{"compound": "gas-phase dissociative ionization e⁻ + BPhCl2 → BCl2⁺ + Ph + 2 e⁻", "method": "r2SCAN-D4//ωB97X-D3(BJ)", "remark": "not checked against measurements", "thermochemical threshold energy at 0 K [eV]": 12.21}
{"compound": "Al(C2H5)2Cp adsorbed on Al/Ru-terminated RuAl(110)", "method": "r2SCAN+rVV10//rev-vdW-DF2", "remark": "the same calculation in rev-vdW-DF2 missed its lab check; an adsorbate's ring lies on the surface, and has nearly left its metal; the slab's lower magnetic state isn't used", "formation energy (against Al(C2H5)2Cp(g)) [eV]": -3.60, "formation energy (against Al(s), CH4(g) and H2(g)) [eV]": 6.07}
{"compound": "a Si dangling bond (backed by two Si and one O) near the interface of HfSiO4 on Si(001)", "system": "0.7 Å into the Si from interface 1, the upper (001) face of Si against HfSiO4, total charge 0, reaction: Si• + HCl → Si-Cl + H", "method": "RPBE", "remark": "one path at one site in one model; not checked against measurements", "reaction energy from separated reactants to separated products [eV]": 1.25}
{"compound": "ZnSe", "system": "Sn replacing Zn, spin-polarized, total moment 0 μB at charge state +2 and 1 μB at charge state +1", "method": "DD-r2SCAN + one-dimensional multiphonon theory with HSE06 coupling", "remark": "from an extrapolated curve; other routes probably dominate; such values missed their lab check badly, and real capture can be far faster", "direct multiphonon capture cross-section at 300 K (electron capture at charge +2) [cm²]": 6e-18}
{"compound": "h-BN", "space_group": "P63/mmc, hexagonal", "system": "Be replacing B neighboring a B-on-N antisite, at the measured lattice, charge 0, spin 1/2, about Cs symmetry, nucleus: N with 3 B at 1.45 to 1.47 Å, 2.51 Å from the atom with the most spin, mean of 2 alike", "method": "PBEsol on HSE06 geometries", "isotropic ¹⁴N hyperfine coupling a [MHz]": -0.15, "axial ¹⁴N hyperfine coupling b (A∥ = a + 2b) [MHz]": 1.02, "net spin on the atom (in its Voronoi cell) [electrons]": 0.017}
{"compound": "a-InZnO (In:Zn = 2:1)", "system": "In atom (bonded to 6 O; 2.49 Å from the defect) at interstitial H (charge -1; as a hydroxyl; nearest metals Zn at 2.5 Å, In at 2.5 Å, Zn at 2.5 Å, In at 2.9 Å and Zn at 3.1 Å)", "method": "LAK on r2SCAN geometries", "remark": "such values missed their lab check, which had only other elements; a learned potential made the glass; it may ionize in a larger cell; metals trap two of the electrons, and in HSE06 such forms are almost never as stable as charge +1", "quadrupole coupling C_Q of ¹¹⁵In [MHz]": -111}
{"compound": "A-La2O3", "system": "Cu replacing La, q = +1, S = 1/2, approximately C1 symmetry", "method": "PBEsol on HSE06 geometries", "remark": "a lower, rearranged state exists", "net spin on all the Cu atoms [electrons]": 0.01, "net spin on all the La atoms [electrons]": -0.01, "net spin on all the O atoms [electrons]": 1.00}
{"compound": "dissociation of adsorbed SiH3N(CH3)2 into adsorbed N(CH3)2 and SiH3 on Si-terminated Mo3Si(110) with 17.7 preadsorbed Mo atoms per nm²", "system": "periodic surface cell of 1.35 square nanometres", "method": "RPBE//rev-vdW-DF2", "remark": "it may split as it lands; further bonds break past the saddle", "activation barrier from the adsorbed reactant [eV]": 0.11}
{"compound": "Rh(CH2CHCH2)(CO) adsorbed on Al/Rh-terminated RhAl(110) precovered with 4.0 Al(CH3) per nm²", "system": "1.01 nm² cell", "method": "rev-vdW-DF2", "remark": "this method missed its lab check on clean surfaces", "formation energy (against Rh(s), CH4(g), H2O(g) and H2(g)) [eV]": 3.45, "change in adsorption energy from the clean surface (positive if weaker) [eV]": 0.01}
{"compound": "cubic Ta", "space_group": "Im-3m, cubic", "system": "random substitution of tantalum by magnesium, 3.0 defects per 100 lattice sites", "method": "r2SCAN on PBEsol geometries", "rough share of the projected density of states at the Fermi level (on Ta) [%]": 100, "rough share of the projected density of states at the Fermi level (on Mg) [%]": 0.0}
{"compound": "gaseous AlH2(NMe2)", "system": "name: (dimethylamido)dihydridoaluminium", "method": "binary-encounter-Bethe (BEB) theory on G0W0 levels//ωB97X-D3(BJ)", "remark": "not checked against measurements", "electron-impact ionization rate coefficient (Maxwellian electrons, kT = 2 eV) [m³/s]": 3.8e-16, "electron-impact ionization rate coefficient (Maxwellian electrons, kT = 3 eV) [m³/s]": 2.9e-15, "electron-impact ionization rate coefficient (Maxwellian electrons, kT = 5 eV) [m³/s]": 1.8e-14, "electron-impact ionization rate coefficient (Maxwellian electrons, kT = 10 eV) [m³/s]": 9.2e-14}
{"compound": "cubic ScAl", "space_group": "Pm-3m, cubic", "system": "Mn diffusion by exchange with a vacancy, occupying the Al lattice site, associated with a missing Al atom", "method": "optB86b-vdW on r2SCAN geometries", "magnetic moment of Mn (at the transition state) [μB]": 1.57}
{"compound": "bare Pt(111) surface", "system": "C atom (in C2H4; bonded to 2 H and C, and to Pt of the surface; one of 2 alike) of the adsorbed product of the step Et* → CH2=CH2* + H* (earlier: Et is adsorbed alone), coverage 0.94 × 10¹⁴ cm⁻²", "method": "r2SCAN on r2SCAN+rVV10 geometries", "remark": "the program warned about the relaxation's electronic state; the product may have lower forms", "Bader charge of C (ground state) [e]": -0.07, "Bader charge of C (with the core hole, counting its charge) [e]": -1.06, "adsorbate's gain of Bader electrons with the core hole (which overstates the charge transfer)": 0.82}
{"compound": "amorphous In-Ga-Zn oxide (In:Ga:Zn = 4:1:1)", "system": "In atom (bonded to 5 O; 3.88 Å from the defect) at an O vacancy holding one H (charge +1; as H on metal; the missing O was bonded to 3 In and 1 Zn; nearest metals In at 2.2 Å, In at 2.3 Å, Zn at 2.5 Å, In at 2.6 Å and Ga at 3.3 Å)", "method": "HSE06 on r2SCAN geometries", "remark": "such values missed their lab check, which had only other elements; a learned potential made the glass", "quadrupole coupling C_Q of ¹¹⁵In [MHz]": -177}
{"compound": "HfI4 + CH3C(O)OH → Hf(CH3C(O)O)I3 + HI (protonolysis, gas phase)", "method": "transition-state theory with Eckart tunneling on r2SCAN-D4//ωB97X-D3(BJ)", "remark": "the same calculation in ωB97M-V missed its lab check on rates", "log10 of the rate constant in cm³ molecule⁻¹ s⁻¹ (100 °C, high-pressure limit)": -13.9, "log10 of the rate constant in cm³ molecule⁻¹ s⁻¹ (200 °C, high-pressure limit)": -14.0, "log10 of the rate constant in cm³ molecule⁻¹ s⁻¹ (300 °C, high-pressure limit)": -14.0, "log10 of the rate constant in cm³ molecule⁻¹ s⁻¹ (400 °C, high-pressure limit)": -14.0}
{"compound": "an antiparallel bilayer of CdI2-type ZnBr2 on PtSe2 midway between AbC AcB and AbC BaC stacking", "system": "sites lettered from the bottom, anions in capitals, strained to a common lattice", "method": "HSE06-D3(BJ) on r2SCAN+rVV10 geometries", "remark": "not checked against measurements; sensitive to the layer spacing, which this method didn't relax", "energy relative to AbC AcB stacking [meV per unit cell]": 19.35}